First-principles data

With r2SCAN, from the Fermi surface, we obtain for Ti4LaSr3N8 (space group #25) a direction-averaged plasma frequency of 1.72 eV. Calculations on Mo3Sb2Te3 (space group #12) with r2SCAN+rVV10 yield a net spin moment of 0.00 μ_B/atom. With phonons alone in r2SCAN, at 300 K, we obtain for ZnSc3B5 (space group #63) (spin-orbit: if heavy) an intrinsic (phonon-limited) resistivity ρ at room temperature of 20.62 μΩ-cm and an electron mean free path λ at room temperature (r2SCAN, with any SOC correction) of 9.9 nm. With r2SCAN+U, we obtain for CuErO2 (space group #13) (remark: 4f moments left out) a net spin moment of 0.00 μ_B/atom. With HSE06, we obtain for CuMg2AlTe4 (space group I-42m) a calculated smallest direct band-gap energy E_g,dir of 2.53 eV, a calculated energy gap including spin-orbit interaction of 2.31 eV, a theoretical density of 4.40 g/cc and an E_compound − E_competing phases of 19 meV per atom. With r2SCAN+rVV10, we obtain for La4Bi2O3 (space group P42/nnm) a volume of 24.9 Å3/atom. Calculations on calcite-type aluminium orthoborate (space group #167) (temperature: 300) with Boltzmann equation in r2SCAN yield a Tr(κ_L)/3 (r2SCAN, T = 300 K) of 44.3 W/m·K, a lowest directional κ_L at room temperature (r2SCAN, phonon BTE) of 42.54 W/m·K, a r2SCAN Boltzmann-transport lattice thermal conductivity anisotropy (highest/lowest direction) at room temperature of 1.06, a mean relative phonon linewidth at room temperature (BTE, r2SCAN) of 0.50 % and a ratio of coherence conductivity κ_c to total lattice thermal conductivity κ_L at room temperature (BTE with the r2SCAN functional) of 1.00 %. With HSE06+D3, we obtain for Li2Pb2Te3 (space group R-3m) a calculated smallest direct band-gap energy E_g,dir of 1.61 eV, a theoretical density of 6.91 g/cc and an E_compound − E_competing phases of 28 meV per atom.